Computed values

DFT-PBE predicts that Ga<sub>3</sub>AlN<sub>4</sub> (space group Cm) (-3% (010) biaxial strain, out-of-plane dimension fixed) has an E(ε) − E(0) of 29.90 meV atom⁻¹ and a mean biaxial stress (tension positive) of -14.55 GPa.
DFT-PBEsol predicts that Cd<sub>2</sub>SSe (space group P-6m2) (biaxially strained by -1.2% in the (0001) plane) has a softest optical mode frequency at q = 0 (negative if unstable) of 62.94 1/cm.
DFT-PBEsol gives RuNi (space group P4/mmm) (+3% [100] uniaxial strain, lateral dimensions fixed) (remark: without LO-TO splitting) a maximum zone-center phonon frequency (no LO-TO splitting) of 224 1/cm.
DFT (r2SCAN) gives CsCl-type MgSc (+2% [110] uniaxial strain, lateral dimensions fixed) a mean nearest-neighbour distance of 3.116 Å, a d<sub>min</sub>(Sc–first shell) of 3.116 Å and a maximum distance from Sc to its first-shell neighbors of 3.158 Å.
DFT (LDA) predicts that AuAgIn (space group P6<sub>3</sub>/mmc) (remark: doubtful: it includes the strain energy of another functional's geometry) has a ΔE<sub>f</sub> of -0.1 eV per atom.
DFT-PBEsol gives TaNbSe5 (space group Pm) (remark: doubtful: it includes the strain energy of another functional's geometry) a ΔE<sub>f</sub> of -0.4 eV per atom.
DFT-PBE predicts that TaSbO5 (space group Pm) has a polycrystalline transverse sound velocity of 3.171 km/s and a θ<sub>D</sub> from elastic constants of 438.4 K.
B3LYP predicts that Sc<sub>2</sub>Ge<sub>2</sub>Te<sub>5</sub> (space group P-3m1) (biaxially strained by -1% in the (0001) plane) has a calculated band gap of 1.5 eV.
DFT-PBEsol gives MnPtCoPd (space group P4mm) (constrained to the MnFeCoPd lattice) a net magnetization of 1.5 μB/atom.
revPBE gives Cu<sub>2</sub>NF (space group P-4m2) a density of electronic states g(E) within roughly 0.2 eV on either side of the Fermi level of 0.340 states/eV per atom, a mean magnitude of the group velocity on the Fermi surface of 3.333 10⁵ m/s, a G<sub>H</sub> of 12.33 GPa, a Young's modulus (Voigt–Reuss–Hill average) of 35.36 GPa, a second-order elastic constant C<sub>11</sub> of 128.1 GPa and a second-order elastic constant C<sub>12</sub> of 44.33 GPa.
DFT-PBE predicts that CoNi<sub>7</sub>Al<sub>8</sub> (space group Pmmm) has a net magnetization of 0.0 μB/atom.
DFT-PBE gives In<sub>2</sub>PAs (space group R3m) (biaxially strained by -2.4% in the (11-20) plane) (remark: doubtful: the gap is so narrow that the bands may be crossed or inverted) a calculated direct band gap of 0.068 eV.